{"compound": "NiCu4", "space_group": "I4/m", "method": "r2SCAN", "cell volume per atom [Å^3/atom]": 11.2}